First-principles data

[PBE] ordered NiGe₀.₂₅Si₀.₇₅ (#6), Co_Si defect (site 1 of 3), 1 in every 12 substituted: density of states within about 0.4 eV of the Fermi level = 0.376 states/eV per atom, spin polarisation near the Fermi level = -20.86 %, net spin moment of the cell = 1.99 μB, largest spin moment on one atom = 1.701 μB
[PBEsol] MnAuSb (F-43m), Co substituting for Mn, 25% Co (remark: not the ground state): density of states within about 0.4 eV of the Fermi level = 0.774 states/eV per atom, spin polarisation near the Fermi level = -61.83 %, net spin moment of the cell = 15.31 μB, largest spin moment on one atom = 4.058 μB
[PBE+D3(BJ)] ZrSeTe (#187), As_Te defect, dopant: As, 12.5% (remark: doubtful: the average over energy may be far from the value at the Fermi level itself, and can even change the other way): density of states within about 0.4 eV of the Fermi level = 0.538 states/eV per atom
[r2SCAN] NbSiC₂ (#160): density of states within about 0.4 eV of the Fermi level = 0.383 states/eV per atom
[rSCAN] Y2Ti2GeSi (P4mm), neutral Si vacancy, 24-atom cell: density of states within about 0.4 eV of the Fermi level = 0.952 states/eV per atom
[r2SCAN] PtSi4 (P4/nbm): density of states within about 0.4 eV of the Fermi level = 0.307 states/eV per atom
[PBE] CuPt-ordered In₀.₅Ga₀.₅Sb: density of states within about 0.4 eV of the Fermi level = 0.039 states/eV per atom
[LDA] ordered Sn₀.₃₇₅Si₀.₆₂₅ (#156): density of states within about 0.4 eV of the Fermi level = 0.167 states/eV per atom